DFT results

polar orthorhombic (Pca21) ZrO₂ with Nd on 6.25% of the cation sites and compensating vacancies on 1.56% of the O sites, Zr₃₀Nd₂O₆₃ SQS supercell, one configuration, matched to the polar phase's (111) plane at -2% biaxial strain, own lowest-energy orientation; r2SCAN+rVV10; CN_eff(Nd): 6.9; average bond length of Nd: 2.360 Å; CN_eff(Zr): 6.6; average bond length of Zr: 2.130 Å; CN_eff(O): 3.3; average bond length of O: 2.135 Å
polar orthorhombic (Pca21) HfO₂ with Nd on 6.25% of the cation sites and compensating vacancies on 1.56% of the O sites, (001) film, εxx = εyy = 0%, single SQS cell (Hf₃₀Nd₂O₆₃); r2SCAN+rVV10; CN_eff(Nd): 6.5; average bond length of Nd: 2.344 Å; CN_eff(Hf): 6.6; average bond length of Hf: 2.129 Å; CN_eff(O): 3.3; average bond length of O: 2.134 Å